TaRuVN3 (P3) by GGA-PBEsol → cell volume per atom 10.2 A^3/atom
B19 TiPt (Pmma, #51), +3% axial strain in the [001] direction by MEAM (force field) → strain energy 9.592 meV atom⁻¹, axial stress under uniaxial loading (tensile positive) 6.556 GPa
HgBe₃Se₃Te (P3m1, #156) by AM05 (remark: doubtful: it includes the strain energy of another functional's geometry) → ΔEf -0.42 eV per atom
Zr₆PtSb₂ (P6̄2m, #189), ε_biax = +2.4% in the (112̄0) plane by r²SCAN+SOC → density of electronic states g(E) within roughly 0.2 eV on either side of the Fermi level 0.687 states/eV per atom, strain energy 15.50 meV atom⁻¹, average in-plane stress (tensile positive) 4.541 GPa
RbTlS₂ (P6̄m2, #187) by SCAN+rVV10 → me* 0.32 m_e
TaRuRhNi (Pmmm, #47) by r²SCAN → density of electronic states g(E) within roughly 0.2 eV on either side of the Fermi level 0.775 states/eV per atom, Fermi velocity averaged over the Fermi surface 3.639 10⁵ m/s, free-carrier plasma energy averaged over all directions 5.061 eV, ρ × λ (directional average) 9.194 10⁻¹⁶ Ω m²
FeB (P-6m2), +2.25% biaxial strain in the (11-20) plane, other dimensions held by HSE → calculated band gap 0.00 eV [expt.: unstrained FeB (Pnma): band gap = 0 eV (a metal, no gap)]
Cs₂RbTlPd₂S₄ (Cm, #8), [001]–[010] shear strain: +1.12% by HSE → calculated band gap 2.21 eV